DFT results

* (1 1 0) Y2ZrAs3 surface in #139, 5.6 Å slab: r2SCAN+D3(BJ) (remark: doubtful: it includes the strain energy of another functional's geometry) surface energy γ 0.9 J m⁻²
* (1 0 0) CaLa2Pt2 surface in #127, 11.9 Å slab: vdW-DF-cx (remark: doubtful: it includes the strain energy of another functional's geometry) surface energy γ 1.2 J m⁻²
* (0 1 0) TaNbW6 surface in #44, 11.2 Å slab: PET-MAD-S 1.6 (machine-learned potential) surface energy γ 3.2 J m⁻²
* Sc2PtSn in P4/mmm, (110) surface, 4.6 Å film: vdW-DF (remark: doubtful: it includes the strain energy of another functional's geometry) surface energy γ 0.9 J m⁻²
* (1 1 0) cubic double perovskite Cs2KInCl6 surface, 7.7 Å slab: DFT-r2SCAN surface energy γ 0.2 J m⁻²
* (1 0 1) Ba9In4 surface in #87, 10.8 Å slab: DFT-HSE06 (remark: doubtful: it includes the strain energy of another functional's geometry) surface energy γ 0.3 J m⁻²
* (10-10) CaCu2Ge surface in #194, 10.7 Å slab: OFR2 (remark: doubtful: it includes the strain energy of another functional's geometry) surface energy γ 1.3 J m⁻²
* FePtCu in Imm2, (110) surface, 8.6 Å film: EAM (force field) surface energy γ 2.3 J m⁻²
* (0 1 0) Pd2AsTe surface in #14, 6.4 Å slab: DFT-PBEsol surface energy γ 0.7 J m⁻²
* (1 0 0) In2SeS surface in #10, 13.9 Å slab: DFT-PBEsol surface energy γ 0.7 J m⁻²
* CsAlSe2 in C2/c, (001) surface, 22.2 Å film: DFT-HSE06 surface energy γ 0.4 J m⁻²
* (1 0 0) Ta2Pd surface in #129, 8.2 Å slab: MS1 (remark: doubtful: it includes the strain energy of another functional's geometry) surface energy γ 2.7 J m⁻²
* (11-20) Ca5Mg surface in #187, 5.7 Å slab: PET-OMAD-S (machine-learned potential) surface energy γ 0.5 J m⁻²
* BaSiF6 in Fm-3m, (001) surface, 12.8 Å film: DFT (LDA) (remark: doubtful: it includes the strain energy of another functional's geometry) surface energy γ 0.3 J m⁻²
* (0 1 0) Si3C2Ge surface in #8, 6.2 Å slab: PET-MAD-S 1.6 (machine-learned potential) surface energy γ 1.5 J m⁻²
* (11-20) SrIrCuZn surface in #160, 4.3 Å slab: DFT-HSE06 (remark: doubtful: it includes the strain energy of another functional's geometry) surface energy γ 1.0 J m⁻²
* (10-10) SrPdIn surface in #189, 19.6 Å slab: DFT-PBEsol surface energy γ 0.8 J m⁻²
* (0 1 0) CoPdAu2Sn4 surface in #12, 8.3 Å slab: DFT-PBEsol surface energy γ 1.1 J m⁻²
* (10-11) Y2Pd6B surface in #166, 9.7 Å slab: DFT (LDA) surface energy γ 1.5 J m⁻²
* (11-20) delta-Al3Ni2 surface, 4.0 Å slab: DFT-r2SCAN surface energy γ 1.9 J m⁻²
* (0 0 1) Ti5VIr6 surface in #71, 18.2 Å slab: DFT-PBEsol surface energy γ 2.8 J m⁻²
* (11-20) RbPdF6 surface in #166, 3.9 Å slab: HSE03 (remark: doubtful: it includes the strain energy of another functional's geometry) surface energy γ 0.1 J m⁻²
* Y5CS5 in C2/m, (010) surface, 8.1 Å film: HISS (remark: doubtful: it includes the strain energy of another functional's geometry) surface energy γ 0.7 J m⁻²
* (1 0 0) Pb3CdS4 surface in #44, 8.1 Å slab: SG4 (remark: doubtful: it includes the strain energy of another functional's geometry) surface energy γ 0.3 J m⁻²